DFT results

- RbKNb2O6 (Amm2), 1 + 1 superlattice: HSE06 (remark: doubtful) hole mass (harmonic mean over directions) 1.556 m_e